We ran TASK on trigonal As2 Sr3(0001) (P-3m1) (20.2-Å-thick slab) and found that its calculated smallest direct gap is 2.273 eV.